DFT results

## Au2 Ba1 Si2 Sr1 (No. 187)
r2SCAN results
volume: 25.8 Å³/atom

## Pb7 S6 Se2 Sn1 (No. 12), -1.5% (100) biaxial strain
PBEsol results
energy relative to the unstrained cell: 2.593 meV/atom
mean in-plane stress, positive in tension: -1.083 GPa

## Bi4 O8 Pb1 Sr1 (No. 8), in the unit cell of BaSrBi4O8
LDA results
hole mass (harmonic mean over directions): 3.033 m_e

## Co1 Fe14 Mn1 (No. 65), -1% [100] uniaxial strain
PET-OMat-S (machine-learned potential) results
volume: 11.3 Å³/atom

## Au1 Cu1 La1 Sn2 (No. 119)
PET-OMAD-S (machine-learned potential) results
energy of formation: -0.51 eV/atom

## neptunium trichloride (No. 176)
HSE06 results
calculated band gap: 3.41 eV

## alpha-cristobalite SiO2 (P41212), +4.5% shear strain between [001] and [100]
mBEEF results
mean electron mass: 0.56 m_e
experiment: SiO2 (amorphous): electron mass 0.5 m_e (film, tunnelling effective mass, thermally grown thin oxide, Fowler-Nordheim tunnelling)

## Ca6 O2 Si1 Sn1 (No. 123), +2.4% (110) biaxial strain
PBEsol+D3 results
energy relative to the unstrained cell: 10.64 meV/atom
mean in-plane stress, positive in tension: 3.286 GPa

## C6H4ClNO (No. 4)
PET-MAD-S 1.6+D3(BJ) (machine-learned potential) results
volume: 11.5 Å³/atom

## F1 H1 La2 S2 (No. 187)
PET-MAD-S 1.6+D3(BJ) (machine-learned potential) results
energy of formation: -2.71 eV/atom

## Pd2 Ru1 Si4 W2 (No. 156)
HSE06 results
energy of formation: -0.03 eV/atom

## Sb2 Sn1 Te4 (No. 166), uniaxial ε_[1-100] = +1.5%, ε⊥ = 0
OFR2 results
calculated smallest direct gap: 0.323 eV